| Compound | Space group | System | Functional | Remark | Result |
|---|---|---|---|---|---|
| Ni3Sb2As2 | P21/c | (010) surface, 6.4 Å film | r²SCAN+rVV10 | - | density of states N(E) averaged over approximately E$_{F}$ ± 0.2 eV 0.942 states/eV per atom |
| PtTa$_{2}$S$_{4}$Se$_{2}$ | C2/m | - | r²SCAN+D3(BJ) | - | atomic volume 20 Å3/atom |
| MoVS4 | Cm | - | r²SCAN+D3(BJ) | - | formation energy from the elements -1.1 eV per atom |
| BaH2Ni3V2O10 | R-3m | - | DFT (PBEsol) | not the ground state | lattice parameter a 5.802 Å; c lattice constant 20.68 Å |
| Cs$_{2}$SnZn$_{2}$Te$_{4}$ | P$\bar{1}$ | neutral zinc vacancy, supercell size: 27 atoms | r2SCAN meta-GGA | - | calculated largest E$_{g}$ near the Fermi energy 1.091 eV; calculated HOMO-LUMO gap 0.000 eV |
| (11$\bar{2}$0)-oriented Ta$_{3}$Se$_{4}$ surface | P6$_{3}$/m | 10.0 Å thick film | SCAN+rVV10 | - | density of states N(E) averaged over approximately E$_{F}$ ± 0.2 eV 0.462 states/eV per atom |
| Al7P4As3 | R3 | S substituting for P (site 2 of 2), 1 in 12 | HSE06 hybrid DFT | doubtful: it includes the strain energy of another functional's geometry | substitution energy E$_{sub}$ 0.6 eV |
| MoSi$_{7}$C$_{8}$ | P3m1 | boron-for-carbon substitution (site 2 of 8), B doping level: 12.5% | DFT (PBEsol) | - | lattice parameter a 3.096 Å; c lattice constant 21.00 Å; average nearest-neighbor distance at the 4-coordinate dopant site 1.998 Å; change in average atomic volume 2.470 % |
| (11$\bar{2}$0)-oriented K$_{2}$AgAuTe$_{2}$ surface | P$\bar{6}$m2 | 9.4 Å thick film | DFT (PBEsol) | - | E$_{surf}$ 0.3 J m-2 |
| Pd$_{6}$Sb$_{2}$P | P31m | neutral antimony-on-palladium antisite defect (12-fold site), supercell size: 27 atoms | r2SCAN meta-GGA | - | density of states N(E) averaged over approximately E$_{F}$ ± 0.4 eV 0.413 states/eV per atom |
| Zr$_{4}$GaC$_{3}$ | P6$_{3}$/mmc | neutral zirconium vacancy (3-fold site), 48-atom cell, chemical potentials of the pure elements | r2SCAN meta-GGA | - | formation energy E$_{f}$ 5.5 eV |
| CaNi$_{4}$O$_{8}$ | R$\bar{3}$m | antimony-for-nickel substitution (site 1 of 2), Sb doping level: 6.25% | HSE06 hybrid DFT | - | net spin magnetization integrated over the cell 9 μ_B; maximum local spin moment 0.947 μ_B |